First-principles data

Mo((CH3)3CN)2(N(CH3)2)2* dissociating to Mo((CH3)3CN)(N(CH3)2)2* + (CH3)3CN* on Mo(321) with θ(O) = 7.8 nm⁻², 1.67 nm² cell | optB88-vdW//rev-vdW-DF2 (remark: the same calculation in rev-vdW-DF2 missed its lab check on clean surfaces' barriers; the clean surface's value is doubtful) | energy of the transition state less that on the clean surface, both relative to the gas: 1.95 eV
reaction SiHC(CH3)(NCH3)2* → Me-amd* + SiH* on Ni(111), Me-amd: N,N'-dimethylacetamidinate | RPBE//rev-vdW-DF2 (remark: not checked against measurements) | reaction energy (each species adsorbed separately): -1.81 eV
β-gallium oxide (space group C2/m, no. 12), cadmium substituting for gallium, in its lowest form at each charge | HSE06 (remark: not checked against measurements) | relaxation volume (charge +1, Fermi level at the valence band top): 8.5 Å³ | relaxation volume (charge +1, Fermi level at the conduction band bottom): 15.9 Å³
amorphous In-Ga-Zn oxide (In:Ga:Zn = 4:2:3), O atom (neighbours Zn at 2.00 Å (which has 3 O), Zn at 2.10 Å (4 O), In at 2.12 Å (3 O), In at 2.21 Å (6 O); 2.72 Å from the defect) at an O vacancy holding one H (charge 0; as H on metal; the missing O was bonded to 2 In and 2 Zn; nearest metals In at 1.9 Å, Zn at 2.2 Å, In at 2.3 Å, Zn at 2.3 Å and In at 3.3 Å) | r²SCAN (remark: not checked against measurements; a learned potential made the glass; this form is never the stable one in HSE06) | isotropic ¹⁷O hyperfine coupling: -34.0 MHz | principal ¹⁷O hyperfine value (smallest in size): -26.5 MHz | principal ¹⁷O hyperfine value (middle in size): -26.5 MHz | principal ¹⁷O hyperfine value (largest in size): -49.0 MHz
BN (space group P63mc), wurtzite structure, in shear on (10-10) along [-12-10], other stresses relaxed | RPBE | true shear stress (at 1.4% shear strain): 5.42 GPa | true shear stress (at 3.5% shear strain): 13.5 GPa | true shear stress (at 7% shear strain): 26.5 GPa | true shear stress (at 10.5% shear strain): 38.6 GPa | true shear stress (at 14% shear strain): 49.4 GPa | true shear stress (at 17.5% shear strain): 58.4 GPa
polar orthorhombic HfO2 (space group 29) with cation-site Sr at 6.25% and compensating O vacancies on 3.12% of the O sublattice, (111) film at -2% biaxial strain, one quasi-random Hf30Sr2O62 cell, uniform polarization reversal with the polar and spacer layers swapping roles | r2SCAN+rVV10 (remark: not checked against measurements) | switching barrier: 77.8 meV per formula unit | energy of the reversed state relative to the start, with the dopants left in place: 66.8 meV per formula unit | spontaneous polarization (half the charge switched along c): 48.3 μC/cm² | spontaneous polarization (normal to the film): 28.8 μC/cm²
amorphous In-Zn oxide (In:Zn = 1:2), O atom (bonded to 2 In and 2 Zn; 3.89 Å from the defect) at an O vacancy holding two H (charge +2; as one H on metal and a hydroxyl; the missing O was bonded to 1 In and 3 Zn; nearest metals Zn at 1.7 Å, In at 1.9 Å, Zn at 2.2 Å, Zn at 2.7 Å and In at 3.3 Å) | r²SCAN (remark: not checked against measurements; a learned potential made the glass; without the cell's charged background, about 0.2 eV higher per unit of positive charge; with the core hole its sign may differ) | initial-state O 1s binding-energy shift (relative to its element's mean in the defect-free film): 0.28 eV | initial-state O 1s binding-energy shift (relative to the same atom without the defect): 0.17 eV
amorphous oxide with a metal composition of In:Ga:Zn = 2:1:2, O atom (bonded to 1 In, 2 Ga and 1 Zn; 2.68 Å from the defect) at interstitial H (charge -1; as H on metal; nearest metals Zn at 1.7 Å, Zn at 1.8 Å, In at 3.0 Å, Ga at 3.0 Å and In at 3.2 Å) | r²SCAN (remark: such values missed their lab check; a learned potential made the glass; usually not the lowest form at this charge) | quadrupole coupling C_Q of ¹⁷O: -2.15 MHz | field-gradient asymmetry η: 0.82
a-Ga-Zn-O (cation ratio Ga:Zn = 1:5), O atom (neighbours Zn at 1.87 Å (which has 2 O), Zn at 1.89 Å (4 O), Zn at 1.89 Å (4 O); 5.05 Å from the defect) at an O vacancy holding one H (charge 0; as H on metal; the missing O was bonded to 2 Ga and 1 Zn; nearest metals Ga at 1.7 Å, Zn at 2.0 Å, Ga at 2.9 Å, Zn at 3.0 Å and Zn at 3.3 Å) | HSE06 on r2SCAN geometries (remark: a learned potential made the glass; it may ionize in a larger cell; this form is never the stable one in HSE06) | net s spin on the atom (in its PAW sphere): 0.007 electrons | net p spin on the atom (in its PAW sphere): 0.026 electrons
monoclinic HfO2 (space group P21/c), Sr on Hf's site next to W on Hf's site, charge -1, spin 1/2, about C1 symmetry, nucleus: W with 7 O at 1.88 to 2.23 Å, part of the defect and with the most spin | HSE06 (remark: transition-metal guests' couplings missed their lab check; much of the isotropic part may be the PAW potential's error; the PAW potential made test molecules' isotropic parts too large; the orbital term is left out, and may be large; the isotropic part lacks core polarization; in a test radical the isotropic part was over 25% off the all-electron value) | isotropic ¹⁸³W hyperfine coupling a: -178 MHz
(101) face of alpha-cristobalite SiO2 carrying 4.9 hydroxyls per square nanometre as single silanols, C atom (in C5H5FeO3; bonded to H, O and 2 C; one of 2 alike) of the adsorbed product of the step O-Fe(C5H5)* + O3 → O-Fe(C5H5O3)* (earlier: FeCp2 binds at O-H and loses Cp as CpH), coverage 0.61 per nm² | PBEsol ΔSCF on r2SCAN+rVV10 geometries (remark: not checked against measurements; the product may have lower forms; less sure, as electrons probably drifted into a level that the hole pulls down) | core-level C 1s binding-energy shift (relative to C bonded to H, 2 C and Fe in gaseous FeCp2): 1.86 eV
vitreous Zn2SiO4, reaction Si-O + NH3 → Si-NH2 + H-O of one molecule with one Si-O bond, at one 1.61 Å bond picked as typical, with the attacked Si bonded to 4 O, and the leaving O to 1 Si and 2 Zn at angles of 108° and 143° to the bond | rev-vdW-DF2 on r2SCAN+rVV10 geometries (remark: barely checked against measurements; a learned potential made the glass; other bonds change too; probably about 0.2 eV too low, to judge by coupled cluster on molecules; the search is unsure in glasses with a metal; includes the molecule's move from another atom, where it may react more easily; the attacked bond doesn't fully break) | activation barrier (from the molecule's lowest state beside the bond): 1.61 eV